We ran HSE06 on r2SCAN geometries on an O atom (bonded to 2 In, 1 Ga and 1 Zn; to 1 In and 3 Zn without the defect; 2.76 Å from the defect) at an O vacancy holding one H (charge -1; as H on metal; the missing O was bonded to 1 In and 3 Zn; nearest metals In at 1.6 Å, In at 1.8 Å, Zn at 2.0 Å, Zn at 3.6 Å and In at 3.9 Å) in amorphous InGaZnO4 (cooled at 270 K/ps) (remark: such values missed their lab check; a learned potential made the glass; metals trap two of the electrons, and in HSE06 such forms are almost never as stable as charge +1; includes a lasting rearrangement of the glass) and found that its ¹⁷O quadrupole coupling C_Q (eQV_zz/h) is 3.30 MHz. When the Ge_Si-F_O associate in α-quartz silicon(IV) oxide in P3221 (charge +1, atom: O with 1 Si at 1.65 Å and 1 Ge at 1.70 Å, 1.7 Å from the defect) is calculated with HSE06 ΔSCF on r2SCAN geometries (remark: such values missed their lab check), the change in oxygen 1s binding energy from its perfect-crystal value is 1.46 eV.